First-principles data

rVV10 gives Al$_5$GaSe$_6$ (space group Cm) (remark: doubtful: it relaxed to a cell whose proportions differ from the given one's by over 8%) a conduction-band effective mass of 0.42 m_0.

BEEF-vdW predicts that Sb$_2$Si$_2$O$_7$ (space group C2/m) has a conduction-band effective mass of 0.84 m_0.

r²SCAN predicts that Ag$_3$AuO$_6$ (space group P1) has a conduction-band effective mass of 0.89 m_0.

mBJ predicts that In2SnSiO6 (space group P31m) has a conduction-band effective mass of 0.34 m_0.

r²SCAN gives LaSc3Al4O12 (space group Im-3m) a conduction-band effective mass of 0.71 m_0.

rev-vdW-DF2 gives ordered Hf$_{0.5}$Zr$_{1.5}$SnS$_2$Se$_4$ (space group Cm) (remark: doubtful: the gap is so narrow that the bands may be inverted) a conduction-band effective mass of 0.43 m_0.

PBEsol predicts that α-Zn$_3$BPO$_7$ has a conduction-band effective mass of 0.43 m_0.

v2-sregTM predicts that ordered In$_{0.6}$Ga$_{0.4}$P (space group I-4m2) has a conduction-band effective mass of 0.10 m_0.

r²SCAN+rVV10 gives Sr$_6$TiMnSn$_2$O$_{14}$ (space group Amm2) a conduction-band effective mass of 0.50 m_0.

HSE06+D3 gives an ultrathin sheet of Hf$_2$ZrS$_2$Se$_4$ (space group C2/m) (1L) (remark: doubtful) a conduction-band effective mass of 0.37 m_0.

TM predicts that CsLiSeO$_4$ (space group F-43m) has a conduction-band effective mass of 0.58 m_0.

PBEsol predicts that ordered Mg$_{0.8}$Zn$_{0.2}$S$_{0.2}$Te$_{0.6}$Se$_{0.2}$ (space group P1) has a conduction-band effective mass of 0.17 m_0.